Calculations on an O atom (bonded to 3 In and 1 Ga at 2.00 to 2.36 Å) in In-Ga-Zn oxide (amorphous, 10:1:1 metal atomic ratio) (defect-free, quenched sample 6) with HSE06 on r2SCAN geometries (remark: such values missed their lab check; a learned potential made the glass) yield a ¹⁷O quadrupole coupling C_Q (eQV_zz/h) of 1.74 MHz.
Calculations on an O atom (bonded to 4 Zn; 3.56 Å from the defect) at interstitial H (charge -1; as a hydroxyl; nearest metals Zn at 2.5 Å, In at 2.5 Å, Zn at 2.6 Å, In at 2.7 Å and Zn at 2.7 Å) in amorphous In-Zn oxide (In:Zn = 1:3) with HSE06 on r2SCAN geometries (remark: such values missed their lab check; a learned potential made the glass; it may ionize in a larger cell; metals trap two of the electrons, and in HSE06 such forms are almost never as stable as charge +1) yield a ¹⁷O quadrupole coupling C_Q (eQV_zz/h) of -2.70 MHz.
Calculations on an O atom (bonded to 3 Ga; 3.19 Å from the defect) at two interstitial H from a split H2 (charge 0; as one H on metal and a hydroxyl; the metals nearest to either H are Ga at 1.6 Å, Ga at 2.4 Å, Ga at 2.5 Å, Zn at 2.8 Å and Ga at 3.0 Å) in amorphous Ga-Zn mixed oxide with a molar Ga-to-Zn ratio of 5:1 with LAK on r2SCAN geometries (remark: such values missed their lab check; a learned potential made the glass) yield a ¹⁷O quadrupole coupling C_Q (eQV_zz/h) of 5.47 MHz.
Calculations on an O atom (of a hydroxyl; neighbours Zn at 1.96 Å (which has 5 O), Ga at 2.10 Å (5 O), Zn at 2.40 Å (5 O); H at 0.973 Å; 0.97 Å from the defect) at interstitial H (charge +1; as a hydroxyl; nearest metals Zn at 2.4 Å, Ga at 2.7 Å, Zn at 2.8 Å, Ga at 2.8 Å and Zn at 2.9 Å) in low-density amorphous InGaZnO4 (5.53 g/cm³) with LAK on r2SCAN geometries (remark: such values missed their lab check; a learned potential made the glass) yield a ¹⁷O quadrupole coupling C_Q (eQV_zz/h) of -6.90 MHz and an electric field gradient asymmetry parameter of 0.70.